| Formula | Symmetry | Case | Theory | Remark | Specific surface energy [J m-2] |
|---|---|---|---|---|---|
| MnCo4 | I4/m | (1 1 0) slab, 7.7 Å film | r²SCAN | - | 2.49 |
| Au2SnSb | R3m | (11-20) surface, 4.1 Å film | MACE-MPA-0 (machine-learned potential) | - | 0.37 |
| CoPt | I41/amd | (101) surface, 10.0 Å film | LDA | doubtful: it includes the strain energy of another functional's geometry | 3.17 |
| Ag7Cu3 | P4/mmm | (110) surface, 6.0 Å film | EAM (force field) | - | 1.03 |
| Zr2PdSe6 | C2/m | (001) surface, 10.1 Å film | BEEF-vdW | doubtful: it includes the strain energy of another functional's geometry | 0.62 |
| TlF3 (thallium trifluoride) | Pnma | (0 1 0) slab, 7.1 Å film | vdW-DF-cx | doubtful: it includes the strain energy of another functional's geometry | 0.42 |
| CaPt2GaSn | P4/nmm | (1 0 0) slab, 8.5 Å film | PET-MAD-S 1.6 (machine-learned potential) | - | 0.87 |
| Y3Cu4Zn2 | C2/m | (0 1 0) slab, 8.5 Å film | GGA-PBEsol | - | 1.42 |